MoF6 + SiH3 → MoF5 + SiH3F reaction with all species adsorbed on Si-terminated Mo5Si3(110) by rev-vdW-DF2 (remark: a lower path, on which other bonds change too, may exist; further bonds break past the saddle) -> Mo–F distance in the transition state, breaking bond 3.65 Å, forming F-Si bond distance at the TS 3.02 Å, magnitude of the imaginary frequency at the transition state in the rigid-slab approximation 69 cm^-1, total net Bader charge of the adsorbed species in the TS geometry -1.89 e, zero-point energy contribution to the forward activation barrier -0.06 eV